| Formula | Space group | Case | Method | Result |
|---|---|---|---|---|
| LuScTe2BrCl | Pmm2 | +3% biaxial strain in the (001) plane | r2SCAN+D3(BJ) | volume per atom 32.6 A^3/atom |
| NiSbAs | P21/c | on the lattice of IrSbAs | optB88-vdW | average DOS within approximately ±0.4 eV of the Fermi level 0.521 states/eV per atom |
| Cd3N2 | C2/m | - | optB88-vdW | average DOS within approximately ±0.4 eV of the Fermi level 0.091 states/eV per atom |
| ordered Ta0.5Nb1.5Ru | Amm2 | - | MACE-MPA-0 (machine-learned potential) | transverse sound velocity vt of the polycrystalline aggregate 2.370 km/s; θD^el 312.2 K |
| Cs3ClBr2 | P-3m1 | - | HSE06 hybrid DFT | volume per atom 47.6 A^3/atom |
| Zr2FeZn3 | R-3m | - | OFR2 | average DOS within approximately ±0.4 eV of the Fermi level 0.780 states/eV per atom; maximum local spin moment 2.150 Bohr magnetons |
| ordered GaP0.25As0.5Sb0.25 | I-42m | - | r2SCAN meta-GGA | volume per atom 23.5 A^3/atom |
| Ag2ZrF6 | P-31m | - | QSGW | calculated Eg (direct) 7.326 eV |
| HgZnCdSe3 | Cc | - | TPSSh | calculated Eg (direct) 0.952 eV |
| Mg4IrAuSn2 | P-6m2 | - | GGA-PBEsol | average DOS within approximately ±0.2 eV of the Fermi level 0.267 states/eV per atom |
| V2GaC | P63/mmc | - | HSE06 hybrid DFT | volume per atom 11.6 A^3/atom |
| CaAgGa2Si | Imm2 | - | PET-OMat-S (machine-learned potential) | frequency of the lowest Γ-point optical mode (negative values denote imaginary frequencies) 47.42 cm⁻¹ |